DFT results

Calculations on the (010) surface of SnSi3 (Fmm2) (14.4 Å film, hydrogen-capped) with RPBE yield a calculated bandgap energy of 0.66 eV.